formula; case; method; remark; mean ICOHP of the intact back bonds to Ti before the modification (surface O bonded to 1 H of the added atoms) [eV]; mean ICOHP of the intact back bonds to Ti after the modification (surface O bonded to 1 H of the added atoms) [eV]
originally adsorbate-free (101) facet of anatase TiO2 after an uptake of 0.9 HBr per nm²; 1.16 nm² surface cell; r2SCAN+rVV10; from a provisional projection; -5.92; -3.67